Calculated properties

* amorphous InGaZnO4 of low density (4.75 g/cm³), O atom (bonded to 4 In; 3.87 Å from the defect) at interstitial H (charge +1; as a hydroxyl; nearest metals In at 2.6 Å, In at 2.6 Å, In at 3.0 Å, Ga at 3.0 Å and Zn at 3.3 Å): r2SCAN meta-GGA (remark: not checked against measurements; a learned potential made the glass; without the cell's charged background, about 0.2 eV higher per unit of positive charge; with the core hole its sign may differ) initial-state ΔBE(O 1s) vs. the O mean in the defect-free film 0.22 eV, defect-induced initial-state shift in the O 1s binding energy of the same atom 0.03 eV